compound, symmetry, theory, E_f [eV atom⁻¹]
AgBGeO4, I-4, MACE-MPA-0 (machine-learned potential), -1.68